Computed values

We ran HSE06 (partly with r²SCAN force constants) + T-matrix and Boltzmann transport on a Bi dopant on a C site (BiC) in 3C-silicon carbide (F-43m) (charge state +1, free-carrier scattering neglected, defect concentration 1 × 10²⁰ cm⁻³) (remark: the same calculation in r2SCAN missed its lab check on dopants that give free carriers) and found that its lattice thermal conductivity at 300 K (with only the defect's mass change) is 164 W/(m K).